Calculated properties

We ran r2SCAN+rVV10 with HSE06 band edges on P2/c GdTaO4(001) on Pnnm OsAs2(010) (remark: 4f levels left out) and found that its valence band offset E$_{v}$(GdTaO$_{4}$) − E$_{v}$(OsAs$_{2}$) is -3.03 eV and its conduction band offset E$_{c}$(GdTaO$_{4}$) − E$_{c}$(OsAs$_{2}$) is 1.32 eV.

We ran an estimate of the branch point (r2SCAN+rVV10) on zincblende CdSe (space group F$\bar{4}$3m) and found that its branch-point energy relative to the valence band maximum is 1.25 eV.

We ran r2SCAN+rVV10 on Pnma Ni2Si(100) on P-6m2 TaN(10-11) and found that its work of separation (WoS) is 4.62 J m⁻², its closest atomic contact across the interface is 1.92 Å and its work function difference (Ni$_{2}$Si minus TaN) is 0.204 eV.

When a cubic AlP(110)/trigonal BaSb$_{2}$O$_{6}$(10$\bar{1}$1) stack is calculated with r2SCAN+rVV10, the work of separation (WoS) is 1.57 J m⁻², the closest atomic contact across the interface is 1.77 Å and the dipole-induced potential shift at the interface is 0.899 eV.

We ran HSE06 + SOC on the In$_{x}$Ga$_{1-x}$As (x = 0.125)/Al$_{x}$Ga$_{1-x}$As (x = 0.5625) heterojunction on a (001) AlAs$_{0.9375}$P$_{0.0625}$ substrate and found that its conduction band offset E$_{c}$(Al$_{0.5625}$Ga$_{0.4375}$As) − E$_{c}$(In$_{0.125}$Ga$_{0.875}$As) is 0.493 eV, its valence band offset E$_{v}$(In$_{0.125}$Ga$_{0.875}$As) − E$_{v}$(Al$_{0.5625}$Ga$_{0.4375}$As) is 0.378 eV, its computed band gap of In$_{0.125}$Ga$_{0.875}$As is 1.09 eV and its computed band gap of Al$_{0.5625}$Ga$_{0.4375}$As is 1.96 eV.

When a cubic CdSe(110)/cubic ZnGa$_{2}$O$_{4}$(110) stack is calculated with r2SCAN+rVV10, the work of separation (WoS) is 0.934 J m⁻², the closest atomic contact across the interface is 2.29 Å and the dipole-induced potential shift at the interface is -0.274 eV.

When BiOCl/ZrSe$_{2}$ bilayer is calculated with r2SCAN+rVV10, the interlayer binding energy per unit area is 12.0 meV/Å^2, the interfacial distance is 3.36 Å and the interface dipole (ID) is -0.0604 eV.

We ran r2SCAN+rVV10 on P42/mnm MgSb2O6(001) on P4/nmm Ba2OTe(001) and found that its work of separation (WoS) is 0.920 J m⁻², its closest atomic contact across the interface is 2.48 Å and its dipole-induced potential shift at the interface is 1.93 eV.

We ran r2SCAN+rVV10 on an orthorhombic InS(010)/hexagonal MoTe$_{2}$(0001) stack, fit 2 and found that its work of separation (WoS) is 0.256 J m⁻², its closest atomic contact across the interface is 3.57 Å and its dipole-induced potential shift at the interface is 0.269 eV.

We ran r2SCAN+rVV10 on an orthorhombic SrBi$_{2}$Ta$_{2}$O$_{9}$(100)/cubic KTaO$_{3}$(100) stack and found that its work of separation (WoS) is 1.02 J m⁻², its closest atomic contact across the interface is 2.13 Å and its dipole-induced potential shift at the interface is 2.41 eV.

When LaRu$_{2}$Ge$_{2}$ (space group I4/mmm) is calculated with DFT (r2SCAN), the modulus of elasticity in shear is 66 GPa and the elastic modulus is 168 GPa.

We ran r2SCAN+rVV10 on a cubic Ca$_{3}$BiN(100)/monoclinic HfZrO$_{4}$(001) [ferroelectric hafnia (100)] stack and found that its work of separation (WoS) is 1.83 J m⁻², its closest atomic contact across the interface is 1.95 Å and its dipole-induced potential shift at the interface is -1.14 eV.

When Cccm SrGa2Te4(010) on P-3m1 MgBr2(0001) is calculated with r2SCAN+rVV10 with HSE06 band edges, the valence band offset E$_{v}$(SrGa$_{2}$Te$_{4}$) − E$_{v}$(MgBr$_{2}$) is 4.18 eV and the conduction band offset E$_{c}$(SrGa$_{2}$Te$_{4}$) − E$_{c}$(MgBr$_{2}$) is -0.436 eV.

We ran DFT (r2SCAN) on Nb2GaC MAX phase (space group P63/mmc) and found that its bulk modulus K is 188 GPa.

When Pt on InP is measured, the Schottky barrier for electrons is 0.54 eV (300 K, n-type) and the Schottky barrier for holes is 0.72 eV ((100) face, p-type, in air). We ran r2SCAN with HSE06 band edges on Pt on InP(001) (remark: this method failed a lab check: a barrier's change between two contacts on one III–V crystal; this method failed a lab check: a barrier's change between two nitrides or other such compounds on Si or Ge) and found that its n-type Schottky barrier height is 0.435 eV and its p-type Schottky barrier height is 0.901 eV.

When a monoclinic SrBi$_{2}$O$_{4}$(100)/cubic InP(110) stack is calculated with r2SCAN+rVV10, the work of separation (WoS) is 0.643 J m⁻², the closest atomic contact across the interface is 2.24 Å and the dipole-induced potential shift at the interface is -1.95 eV.

When β-Al1.25In0.25Ga0.5O3/β-Al0.5Ga1.5O3 on β-Ga2O3(001) is calculated with a dielectric-dependent hybrid + SOC (remark: this method failed a lab check: barrier for holes), the valence band offset E$_{v}$(β-Al$_{1.25}$In$_{0.25}$Ga$_{0.5}$O$_{3}$) − E$_{v}$(β-Al$_{0.5}$Ga$_{1.5}$O$_{3}$) is -0.248 eV.

We ran DFT (r2SCAN) on Sc$_{2}$AlSi$_{2}$ (space group P4/mbm) and found that its computed bandgap is 0.00 eV.

We ran r2SCAN+rVV10 with HSE06 band edges on R3m Sb2TeSe2(0001) on Ia-3 Dy2O3(110) (remark: 4f levels left out) and found that its valence band offset E$_{v}$(Sb$_{2}$TeSe$_{2}$) − E$_{v}$(Dy$_{2}$O$_{3}$) is 1.44 eV and its conduction band offset E$_{c}$(Sb$_{2}$TeSe$_{2}$) − E$_{c}$(Dy$_{2}$O$_{3}$) is -3.55 eV.

When InSe(0001) [P6$_{3}$/mmc] covered by trigonal MgCl$_{2}$(0001) is calculated with r2SCAN+rVV10 with HSE06 band edges, the valence band offset E$_{v}$(MgCl$_{2}$) − E$_{v}$(InSe) is -3.25 eV and the conduction band offset E$_{c}$(MgCl$_{2}$) − E$_{c}$(InSe) is 2.63 eV.

When a fluorite-type PtIn$_{2}$(111)/rhombohedral Ni$_{3}$S$_{2}$(01$\bar{1}$2) stack, fit 2 is calculated with r2SCAN+rVV10, the closest atomic contact across the interface is 2.52 Å and the work function difference (PtIn$_{2}$ minus Ni$_{3}$S$_{2}$) is -0.467 eV.

We ran r2SCAN+rVV10 on a hexagonal Al$_{5}$C$_{3}$N(0001)/ε-GaSe(0001) stack and found that its work of separation (WoS) is 0.317 J m⁻², its closest atomic contact across the interface is 3.28 Å and its dipole-induced potential shift at the interface is -0.0496 eV.

We ran r2SCAN+rVV10 on an α-Ti$_{3}$SiC$_{2}$(0001)/cubic PbS(111) stack (remark: this method failed a lab check: work of separation) and found that its work of separation (WoS) is 3.54 J m⁻².

We ran r2SCAN+rVV10 on an orthorhombic BaPdS$_{2}$(110)/hexagonal WSe$_{2}$(0001) stack, fit 2 and found that its work of separation (WoS) is 0.368 J m⁻², its closest atomic contact across the interface is 3.37 Å and its dipole-induced potential shift at the interface is -0.363 eV.